Computed values

PBE+U gives Co2MnK3F9 [No. 194] a highest spin moment of any atom of 4.690 μ_B.